Simulation summary

## ordered Ti₀.₅Hf₀.₅ (R3̄m, no. 166)
DFT (r2SCAN) results
N(E) within ~0.2 eV of EF: 1.474 states/eV per atom
average vF: 3.887 10⁵ m/s